Simulation summary

compound & space group & case & functional & result \\
\hline
ZnGeN$_{2}$ & Pmc2$_{1}$ & - & HSE06 hybrid DFT & magnetic moment per atom 0.00 μB/atom \\
In3AsTe3 & Cm & - & r2SCAN+rVV10 & E$_{f}$ -0.39 eV/atom \\
ZnGe$_{2}$F$_{6}$ & P-3 & (01-12) facet & r2SCAN meta-GGA & specific surface energy 0.08 J/m² \\
BeSi$_{3}$B$_{21}$P$_{3}$ & Pm & - & r2SCAN meta-GGA & G 167 GPa; modulus of elasticity in tension 384 GPa \\